Computed values

LuSiGeNbO8 [I-4m2] by PET-OMAD-S (machine-learned potential) => mean atomic volume 11.3 Å^3/atom
Zn3S2Se [P3m1] by PBEsol => mean atomic volume 20.3 Å^3/atom
Zr2AgCuSi4 [No. 115], +1% uniaxial strain along [110] by PBEsol => mean transverse normal strain -0.245 %
W2MoS5Se [No. 8], -2% uniaxial strain along [010] by PBE+D3(BJ) => hole effective mass (harmonic mean over directions) 0.721 m_0, E(ε) − E(0) 5.349 meV atom⁻¹, longitudinal stress in uniaxial tension (+) or compression (−) -4.816 GPa